DFT results

Formula	Symmetry	System	Method	Remark	Result
beta-Ga$_2$O$_3$	-	magnesium–magnesium defect pair (Mg$_{Ga}$–Mg$_{Ga}$), charge +1, spin 3/2, on the Ga site with 6 O at a mean 2.00 Å and the Ga site with 6 O at a mean 2.00 Å, about C1 symmetry, nucleus: O with 2 Ga at 1.90 Å and 1 Mg at 2.11 Å, 4.93 Å from the atom with the most spin	r2SCAN on HSE06 geometries	-	quadrupole coupling eQVzz/h of ¹⁷O -6.09 MHz; net spin on the atom (in its Voronoi cell) 0.545 electrons
monoclinic HfO2	P21/c	Sc on Hf's site next to W on Hf's site, charge 0, spin 1/2, about C1 symmetry, nucleus: O with 1 W at 2.13 Å and 3 Hf at 2.17 to 2.28 Å, 2.13 Å from the atom with the most spin	r2SCAN on HSE06 geometries	-	quadrupole coupling eQVzz/h of ¹⁷O -2.30 MHz; net spin on the atom (in its Voronoi cell) 0.041 electrons
α-Al$_2$O$_3$	-	interstitial silver, charge +2, spin 1/2, about Ci symmetry, nucleus: O with 4 Al at 1.89 to 2.13 Å and 1 Ag at 2.18 Å, 2.18 Å from the atom with the most spin, mean of 2 alike	r2SCAN on HSE06 geometries	-	quadrupole coupling eQVzz/h of ¹⁷O 1.98 MHz; net spin on the atom (in its Voronoi cell) -0.008 electrons
baddeleyite (ZrO$_2$)	-	hydrogen–yttrium defect pair (H$_{i}$–Y$_{Zr}$), charge +1, spin 1/2, about C1 symmetry, nucleus: O with 2 Zr at 2.03 to 2.10 Å and 1 Y at 2.16 Å, 2.74 Å from the atom with the most spin	HSE06	a lower, rearranged state exists; the sign means little, as η is near 1	quadrupole coupling eQVzz/h of ¹⁷O 1.12 MHz; field-gradient asymmetry η 0.96
cubic Y$_2$O$_3$	-	nitrogen–nitrogen defect pair (N$_{O}$–N$_{O}$), charge +1, spin 1/2, about C2 symmetry, nucleus: O with 4 Y at 2.24 to 2.33 Å, 2.97 Å from the atom with the most spin, mean of 2 alike	r2SCAN on HSE06 geometries	-	quadrupole coupling eQVzz/h of ¹⁷O -1.21 MHz; net spin on the atom (in its Voronoi cell) -0.002 electrons
HfSiO$_4$	I4$_1$/amd	phosphorus–nitrogen defect pair (P$_{Si}$–N$_{O}$), charge -1, spin 1/2, about C1 symmetry, nucleus: O with 1 Si at 1.61 Å and 2 Hf at 2.18 to 2.19 Å, 2.19 Å from the atom with the most spin, the lower in isotropic coupling's size of 2 such	DD-PBE0 on HSE06 geometries	this charge is never the stable one; the sign means little, as η is near 1	quadrupole coupling eQVzz/h of ¹⁷O -2.78 MHz